Computed values

Y3ScB8 (P6/mmm) by DFT-LDA (remark: doubtful: it includes the strain energy of another functional's geometry) -> energy of mixing from YB2 and ScB2 in the P6/mmm structure 21.48 meV/atom